Simulation summary

We ran LDA on a neutral V_Ni center in Mg2NiAg (Fm-3m) (32-atom cell) and found that its density of states within about 0.4 eV of the Fermi energy is 0.397 states/eV per atom.